Calculated properties

1. (1 0 0)-oriented ordered Hf$_{0.5}$Zr$_{0.5}$AsS surface (Imm2), 5.3 Å film: r2SCAN+SOC (remark: doubtful: it includes the strain energy of another functional's geometry) E$_{surf}$ 1.24 J/m2